We ran r2SCAN+D3(BJ)-ATM on K5LiO2Po (space group P4/mmm) and found that its formation energy from the elements is -1.3 eV per atom.

We ran PET-OMAD-S (machine-learned potential) on hexagonal AgCuAl2O4 (space group P-6m2, no. 187) ((0001) biaxial strain, ε = -0.5%) and found that its total energy per atom referenced to zero strain is 0.579 meV per atom and its ⟨σ∥⟩ (tension positive) is -1.802 GPa.

We ran r2SCAN+SOC on orthorhombic Ti3Sn (space group Cmcm, no. 63) and found that its atomic volume is 18 Å³/atom.

We ran PBEsol+SOC on rhombohedral CaMnSi2O6 (space group R-3, no. 148) and found that its net magnetization is 0.5 μB/atom.

When rhombohedral LuGaB2O6 (space group R-3, no. 148) is calculated with HSE (remark: doubtful: it includes the strain energy of another functional's geometry), the formation energy from the elements is -2.8 eV per atom.

We ran MACE-MPA-0 (machine-learned potential) on Li5Zn4 (space group P-3m1) and found that its Hill-averaged shear modulus GH is 24.17 GPa, its Hill-averaged Young's modulus is 59.62 GPa, its second-order elastic constant C11 is 85.90 GPa, its second-order elastic constant C12 is 22.66 GPa, its second-order elastic constant C13 is 11.73 GPa and its second-order elastic constant C33 is 73.69 GPa.

We ran HSE on rhombohedral ordered HgSi0.25Ge0.75 (space group R3m, no. 160) and found that its calculated energy gap is 0.0 eV.

We ran r²SCAN on orthorhombic HfNi5 (space group Cmmm, no. 65) ((100) biaxial strain, ε = +1.5%) (remark: without LO-TO splitting) and found that its highest Γ-point phonon frequency is 259 cm-1.

We ran r²SCAN on monoclinic Ga3AlNSbAs2 (space group Pm, no. 6) and found that its mean nearest-neighbour (NN) distance of arsenic for a coordination number of 4 is 2.455 Å and its mean nearest-neighbour (NN) distance of antimony for a coordination number of 4 is 2.590 Å.

When orthorhombic ordered PtSe0.5S0.5 (space group Fmmm, no. 69) is calculated with OFR2, the atomic volume is 20 Å³/atom.

When orthorhombic TiVGaAl (space group Pmmm, no. 47) is calculated with r²SCAN (remark: without LO-TO splitting), the highest Γ-point phonon frequency is 347 cm-1.

We ran rev-vdW-DF2 on orthorhombic YRhAuCu (space group Pmmm, no. 47) (at the lattice parameters of YRhAuAg) and found that its calculated energy gap is 0.0 eV.

When SrPdCu2 (space group R-3m) is calculated with LDA+SOC (remark: doubtful), the density of states N(E) averaged over approximately EF ± 0.2 eV is 0.384 states/eV per atom.

We ran revTPSS on tetragonal ZrNbN2 (space group P4/mmm, no. 123) (+2.25% shear, axes [110] and [001]) and found that its density of states N(E) averaged over approximately EF ± 0.2 eV is 0.447 states/eV per atom, its average vF is 8.307 10⁵ m/s, its total energy per atom referenced to zero strain is 1.726 meV per atom and its stress in shear is 2.239 GPa.

We ran HSE06+D3(BJ) on monoclinic HSbS2 (space group C2/m, no. 12) ((010) biaxial strain, ε = +0.8%) and found that its atomic volume is 20 Å³/atom.

When orthorhombic Zr2RuSi2 (space group Immm, no. 71) is calculated with HSE, the calculated energy gap is 0.0 eV.

When N2S3O (space group Cc) (at 8 GPa) is calculated with HSE06+D3(BJ), the lowest q = 0 optical phonon frequency ν_opt (minus sign if imaginary) is 94.46 cm-1.

When hexagonal ordered W0.25Mo0.75S2 (space group P-6m2, no. 187) (+3.38% shear, axes [1-100] and [0001]) is calculated with rVV10, the total energy per atom referenced to zero strain is 0.886 meV per atom and the stress in shear is 0.429 GPa.

We ran MS-PBEl on Zr2MoAu (space group Fm-3m) and found that its atomic volume is 19 Å³/atom.

When monoclinic Ga6Sb3Se2S (space group C2/m, no. 12) is calculated with SG4, the atomic volume is 21 Å³/atom.

We ran r2SCAN+SOC on HgZn3S4 (space group P3m1) (remark: doubtful: it includes the strain energy of another functional's geometry) and found that its formation energy from the elements is -0.8 eV per atom.

We ran HSEsol on In2AlNAs2 (space group P3m1) and found that its density of states N(E) averaged over approximately EF ± 0.2 eV is 0.066 states/eV per atom, its Hill-averaged shear modulus GH is 32.83 GPa, its Hill-averaged Young's modulus is 87.04 GPa, its second-order elastic constant C11 is 127.2 GPa, its second-order elastic constant C12 is 59.38 GPa and its second-order elastic constant C13 is 52.04 GPa.

We ran LAK on cubic CuNiP (space group F-43m, no. 216) and found that its density of states N(E) averaged over approximately EF ± 0.2 eV is 0.589 states/eV per atom and its average vF is 6.359 10⁵ m/s.

We ran GLLB-SC on cubic K2GeF6 (space group Fm-3m, no. 225) and found that its calculated direct gap Eg,dir is 10.91 eV.